near-interface O vacancy with added NH, for a-Al2O3 on a-InGaZnO4, 0.6 Å into the amorphous Al2O3 from interface 1 by HISS (remark: one site in one model; the passivant doesn't stay bonded at the defect; its depth differs with its charge; the same calculation in HSE06 missed its lab check) -> thermodynamic charge-state transition energy (+1/0) measured from the valence band top of amorphous InGaZnO4 1.72 eV
interstitial In near the interface of amorphous SiO2 on amorphous InGaZnO4 (model 2), 0.6 Å into the amorphous SiO2 from interface 1, bonded to 6 O at charge +3, bonded to 6 O at charge +1 by HISS (remark: one site in one model; one charge is only metastable; includes a wider rearrangement of the stack; not converged with the cell's size; the same calculation in HSE06 missed its lab check) -> thermodynamic charge-state transition energy (+3/+2) measured from the valence band top of amorphous InGaZnO4 3.63 eV